* the gas-phase reaction GaCl2(OCH2CF3) → GaCl2 + OCH2CF3: r2SCAN-D4//PBE0-D3(BJ) (remark: not checked against measurements) bond dissociation enthalpy at 298 K 343.9 kJ/mol
* gas-phase dissociation ZrF3(NMe2) → ZrF2(NMe2) + F: PBE0-D3(BJ)//ωB97X-D3(BJ) (remark: not checked against measurements) D_0 6.50 eV
* zirconium trialuminide (I4/mmm), W dopant on an Al site, 4e sublattice of Al, Strukturbericht D0_23: r2SCAN + defect scattering theory (remark: not checked against measurements) Δρ0,avg/c in the dilute limit 45.7 μΩ cm per at.%, specific residual resistivity along the a axis (dilute limit) 31.9 μΩ cm per at.%, c-axis residual resistivity per atomic percent in the dilute limit 73.3 μΩ cm per at.%
* tetragonal P42/nmc phase of ZrO2 with Ge on 6.25% of the cation sublattice and charge-uncompensated vacancies on 3.12% of the O sublattice, σ = 0, single SQS configuration, Zr30Ge2O62: PBEsol (remark: the same calculation in r2SCAN+rVV10 missed its lab check) mean static k value at fixed strain 41.9, lowest eigenvalue of the clamped static dielectric tensor 21.5, intermediate principal static dielectric constant at constant strain 49.0, largest principal static dielectric constant at fixed strain 55.2
* alpha-quartz silica, complex of a Hf dopant on a Si site and a native O interstitial, charge -1, spin 1/2, about C1 symmetry, nucleus: O with 2 Si at 1.59 to 1.61 Å, 2.61 Å from the atom with the most spin: r2SCAN on HSE06 geometries (remark: in a test radical the isotropic part was over 25% off the all-electron value) ¹⁷O hyperfine coupling (Axx + Ayy + Azz)/3 -14.1 MHz, A_dip(¹⁷O) (A∥ = A_iso + 2A_dip) -3.38 MHz
* sinoite (disilicon dinitride oxide), complex of a vacancy on the O sublattice and a H interstitial, charge +1, Cs symmetry, local vibrational mode: the 2nd highest of 2, a bend or wag of H across its bonds to Si and Si, in a phonon gap: RPBE at r2SCAN's lattice (remark: its lab check passed, but had no case like this; the H fills the vacancy) harmonic vibrational frequency 805 cm^-1
* α-PbO2-type TiO2 with 4 Ta for Ti and 1 Ti vacancy in 16 formula units, lowest arrangement found, stress-free: PBEsol (remark: the same calculation in r2SCAN+rVV10 missed its lab check; the rutile cell can't hold a distortion that may lower it; these methods wrongly put other TiO2 phases below rutile; the α-PbO2-type cell's phonons weren't tested) ΔE_tot w.r.t. the rutile-type phase -7.0 meV per formula unit
* SiH3OCH(CH2N(CH3)2)(CH3) at the Ni/Si-terminated NiSi(111) surface: rev-vdW-DF2 (remark: this method missed its lab check; some starts fell apart, so it may be short-lived) adsorption energy E_ads (negative = bound) -1.14 eV, formation energy with gas-phase CH4, NH3, H2O, SiH4 and H2 molecules as reference 2.69 eV